Calculated properties

Calculations on ordered In-for-Ru substitution (1 per 16 Ru sites) in ruthenium (Ru) (P6$_{3}$/mmc, no. 194) (neutral Ru15In cell of symmetry P-6m2) with r²SCAN (remark: good to about 1 Å³) yield a ΔV per In atom vs. the undoped host of 6.1 Å3.